{"compound": "clean anatase TiO₂ (001) slab", "system": "etch step *TiCl + HCl(g) → *TiCl-Cl + H (on 1 O) (HCl splitting its H-Cl bond; once the site has reacted with 1 HCl), 1.28 nm^2 surface supercell", "method": "HSE06-D3(BJ)//r²SCAN+rVV10", "remark": "not checked against measurements; a barrierless path may exist; a higher saddle may lie on the way; the saddle covers only a later part of the step; the surface is metastable, as it has a lower form", "energy barrier from the adsorbed state [eV]": 0.43, "transition-state energy relative to the separated reactants [eV]": 0.01, "highest overall barrier between any state and a later state on the energy profile [eV]": 0.43}